DFT results

Within r²SCAN-D4//ωB97X-D3(BJ), the pre-reaction complex of the gas-phase ligand exchange MoHCl3 + SiH4 → MoH2Cl2 + SiH3Cl (in the S = 1 spin state) (remark: not checked against measurements) is found to have an enthalpy at 298 K relative to the separated reactants of -10.6 kJ/mol.

the reactant complex (RC) of the protolysis Sn(NH2)3Cl(g) + NH3(g) → Sn(NH2)4(g) + HCl(g) (spin multiplicity 1) was studied in ωB97M-V//ωB97X-D3(BJ) (remark: not checked against measurements), where its enthalpy at 298 K relative to the separated reactants equals -29.0 kJ/mol.

Within r²SCAN-D4//ωB97X-D3(BJ), the pre-reaction complex of the gas-phase ligand exchange GaH(CH3)2 + BH3 → GaH2(CH3) + BH2CH3 (spin multiplicity 1) (remark: not checked against measurements) is found to have an enthalpy at 298 K relative to the separated reactants of -163.4 kJ/mol.

Within PW6B95-D3(BJ)//ωB97X-D3(BJ), the reactant complex of the gas-phase protolysis Ta(CH3)3Cl2 + HBr → Ta(CH3)2BrCl2 + CH4 (singlet) (remark: not checked against measurements) is found to have an enthalpy at 298 K relative to the separated reactants of -12.1 kJ/mol.

Within ωB97M-V//ωB97X-D3(BJ), an intermediate of the gas-phase ligand exchange Al(C2H5)2(CH3) + Al(CH3)3 → Al(C2H5)(CH3)2 + Al(C2H5)(CH3)2 (singlet spin state, old bonds retained alongside the new) (remark: not checked against measurements) is found to have an enthalpy at 298 K relative to the separated reactants of -88.8 kJ/mol.

Within r²SCAN-D4//ωB97X-D3(BJ), the reactant complex (RC) of the protolysis Sn(NH2)2Cl2(g) + NH3(g) → Sn(NH2)3Cl(g) + HCl(g) (spin multiplicity 1) (remark: not checked against measurements) is found to have an enthalpy at 298 K relative to the separated reactants of -52.6 kJ/mol.

Within PW6B95-D3(BJ)//ωB97X-D3(BJ), the pre-reaction complex of the gas-phase ligand exchange SnH2(CH3)2 + AlH3 → SnH3(CH3) + AlH2(CH3) (spin multiplicity 1) (remark: not checked against measurements) is found to have an enthalpy at 298 K relative to the separated reactants of -47.3 kJ/mol.

an intermediate of the gas-phase ligand exchange Rh(acac)(cod) + SiH2Cl2 → RhH(cod) + SiHCl2OC(CH3)(CHC(CH3)(O)) (singlet, whose only reacting bonds are the old Rh-O and the new Rh-H, off the path; acac: acetylacetonate, cod: 1,5-cyclooctadiene) was studied in PBE0-D3(BJ)//ωB97X-D3(BJ) (remark: not checked against measurements), where its enthalpy at 298 K relative to the separated reactants equals -22.2 kJ/mol.

Within PW6B95-D3(BJ)//ωB97X-D3(BJ), the complex of Ta(CH3)3Cl2 with atomic fluorine that precedes the gas-phase abstraction yielding Ta(CH2)(CH3)2Cl2 and HF (S = 1/2) (remark: not checked against measurements) is found to have an enthalpy at 298 K relative to the separated reactants of -308.6 kJ/mol.

Within r²SCAN-D4//ωB97X-D3(BJ), the reactant complex of the gas-phase protolysis Sc(Me-amd)Cp2 + CH3OH → Sc(CH3O)Cp2 + HMe-amd (singlet; HMe-amd: N,N'-dimethylacetamidine, Me-amd: N,N'-dimethylacetamidinate) (remark: not checked against measurements) is found to have an enthalpy at 298 K relative to the separated reactants of -26.8 kJ/mol.

Within ωB97M-V//ωB97X-D3(BJ), the product complex of the gas-phase protolysis RuOF4 + HN(CH3)2 → RuO(N(CH3)2)F3 + HF (spin multiplicity 1) (remark: not checked against measurements) is found to have an enthalpy at 298 K relative to the separated reactants of -132.8 kJ/mol.

Within PW6B95-D3(BJ)//ωB97X-D3(BJ), an intermediate of the gas-phase ligand exchange Mo(CH2CHCH2)Cp(CO)2 + AlI3 → MoCpI(CO)2 + Al(CH2CHCH2)I2 (singlet spin state, old bonds retained alongside the new) (remark: not checked against measurements) is found to have an enthalpy at 298 K relative to the separated reactants of -41.7 kJ/mol.

the complex of Zn(C2H5)2 with atomic oxygen that precedes the gas-phase abstraction yielding Zn(C2H4)(C2H5) and OH (in the S = 1 spin state) was studied in PW6B95-D3(BJ)//ωB97X-D3(BJ) (remark: not checked against measurements), where its enthalpy at 298 K relative to the separated reactants equals -121.0 kJ/mol.

Within ωB97M-V//ωB97X-D3(BJ), the reactant complex (RC) of the protolysis WCl5(g) + H2O2(g) → W(OOH)Cl4(g) + HCl(g) (S = 1/2) (remark: not checked against measurements; strong spin-orbit coupling is left out) is found to have an enthalpy at 298 K relative to the separated reactants of -63.1 kJ/mol.

Within PW6B95-D3(BJ)//ωB97X-D3(BJ), the complex of PtH(CH2CHCH2) with GeH3CH2CHCH2 formed when Pt(CH2CHCH2)2 and GeH4 exchange ligands in the gas phase (spin multiplicity 1) (remark: not checked against measurements) is found to have an enthalpy at 298 K relative to the separated reactants of -29.9 kJ/mol.

Within PW6B95-D3(BJ)//ωB97X-D3(BJ), the reactant complex of the gas-phase protolysis Cu(dmap)2 + CH3OH → Cu(CH3O)(dmap) + Hdmap (doublet; Hdmap: 1-dimethylamino-2-propanol, dmap: 1-dimethylamino-2-propoxide) (remark: not checked against measurements) is found to have an enthalpy at 298 K relative to the separated reactants of -45.0 kJ/mol.

Within r²SCAN-D4//ωB97X-D3(BJ), the encounter complex of the gas-phase oxidative addition Ir(Me-amd)(CO)2 + CH3OH -> IrH(Me-amd)(CH3O)(CO)2 (singlet; Me-amd: N,N'-dimethylacetamidinate) (remark: not checked against measurements) is found to have an enthalpy at 298 K relative to the separated reactants of -29.0 kJ/mol.

the reactant-side complex (gas-phase oxidative addition, MoBr4 + CH3CH2I → Mo(C2H5)Br4I) (in the S = 1 spin state) was studied in PW6B95-D3(BJ)//ωB97X-D3(BJ) (remark: not checked against measurements), where its enthalpy at 298 K relative to the separated reactants equals -36.1 kJ/mol.

the reactant complex of the gas-phase silylation Co(tmeda)Cl2 + SiHCl3 → Co(SiCl3)(tmeda)Cl + HCl (quartet; tmeda: tetramethylethylenediamine) was studied in ωB97M-V//ωB97X-D3(BJ) (remark: not checked against measurements), where its enthalpy at 298 K relative to the separated reactants equals -24.4 kJ/mol.

Within PW6B95-D3(BJ)//ωB97X-D3(BJ), the product-side complex along the gas-phase abstraction path from RuF5 + CH3 to RuF4 + CH3F (quintet) (remark: not checked against measurements) is found to have an enthalpy at 298 K relative to the separated reactants of -265.5 kJ/mol.

Within ωB97M-V//ωB97X-D3(BJ), the reactant complex of the gas-phase protolysis SiH(N(CH3)2)3 + HCOOH → SiH(N(CH3)2)2(OCHO) + HN(CH3)2 (spin multiplicity 1) (remark: not checked against measurements) is found to have an enthalpy at 298 K relative to the separated reactants of -41.0 kJ/mol.

the product complex of the gas-phase ligand exchange Rh(hfac)(CO)2 + AlCl3 → RhCl(CO)2 + Al(hfac)Cl2 (singlet; hfac: hexafluoroacetylacetonate) was studied in ωB97M-V//ωB97X-D3(BJ) (remark: not checked against measurements), where its enthalpy at 298 K relative to the separated reactants equals -158.4 kJ/mol.

Within PW6B95-D3(BJ)//ωB97X-D3(BJ), the complex of BH3 with SiH3CH3 formed when BH2CH3 and SiH4 exchange ligands in the gas phase (spin multiplicity 1) (remark: not checked against measurements) is found to have an enthalpy at 298 K relative to the separated reactants of -42.5 kJ/mol.

the reactant-side complex (gas-phase oxidative addition, RhCl(PF3) + CH3OH → RhH(CH3O)Cl(PF3)) (in the S = 1 spin state) was studied in ωB97M-V//ωB97X-D3(BJ) (remark: not checked against measurements), where its enthalpy at 298 K relative to the separated reactants equals -68.8 kJ/mol.